| Compound | Space group | Functional | Result |
|---|---|---|---|
| Zn2Cd3TeSe4 | C2 | TASK | theoretical Eg,dir^TASK − Eg,fund^TASK 0.00 eV |
| BeAg2SiTe4 | I-4 | HSE06 | lattice contribution to the thermal conductivity at 300 K, maximum over all directions (Boltzmann transport, HSE06) 1.95 W m-1 K-1; increase in lattice thermal conductivity on isotopic purification at 300 K (HSE06) 0.74 % |